{"compound": "AtBa2N2", "space_group": "C2/c, monoclinic", "system": "(010) facet, film 8.8 angstroms in thickness", "method": "HSE06", "computed smallest direct gap [eV]": 1.072}
{"compound": "Cd2S3TeZn2", "space_group": "R3m, rhombohedral", "system": "(11-20) facet, film 4.0 angstroms in thickness", "method": "WC", "computed smallest direct gap [eV]": 2.724}
{"compound": "BiLi9Sb2", "space_group": "Immm, orthorhombic", "method": "r²SCAN", "computed smallest direct gap [eV]": 1.066}
{"compound": "HgMgS2", "space_group": "Cm, monoclinic", "method": "HISS", "computed smallest direct gap [eV]": 2.869, "hole effective mass (harmonic mean over directions) [mₑ]": 0.977}